Formula	Symmetry	System	Theory	Remark	Density of states N(E) averaged over approximately EF ± 0.2 eV [states/eV per atom]
tetragonal TiNi3Zn2	P4/mmm	-	DFT-PBEsol	-	0.661
Ta2NbP	-	(010) film, about 14 Å thick (on the ordered crystal's own axes), with Mo for the outermost Nb	GAM	-	0.649
Si3CSn2	Cm	(010) surface, 5.8 Å film	DFT-r2SCAN	-	0.336
LaGeI	P-3m1	-	r2SCAN+D3(BJ)-ATM+SOC	-	0.316
MoPt2Si2Ge	-	thin film exposing the (010) face, approximately 9 Å thick, indexed in the unit cell of the ordered structure	DFT-r2SCAN	-	0.471
CaNi2Ga2	P4/nmm	(100) surface, 8.2 Å film	HISS	-	0.429
trigonal Ba2Sr7	P-3m1	-	DFT-r2SCAN	-	1.406
(100)-oriented tetragonal SrAg2GaGe surface	I4mm	9.0 Å thick layer	DFT-HSE06	-	0.255
Cr3B2	P4/mbm	(101) surface, 7.6 Å film	DFT-HSE06	-	0.434
(110)-oriented tetragonal NbRu3Co2Al4 surface	P4mm	6.4 Å thick layer	DFT-PBEsol	doubtful	0.923
(110)-oriented tetragonal Sc4PdAg3 surface	P4/mmm	11.8 Å thick layer	DFT-r2SCAN	doubtful: the k-mesh, or the interpolation on it, may be too coarse	0.813
NiAuSnSb	-	thin film exposing the (11-20) face, approximately 10 Å thick, indexed in the unit cell of the ordered structure	DFT-HSE06	-	0.377